{"compound": "Eu2NiRh", "space_group": "Amm2", "method": "DFT (r2SCAN)", "largest atomic moment [μB]": 6.78, "magnetisation [T]": 1.70, "size of the spin polarisation at Fermi level [%]": 67}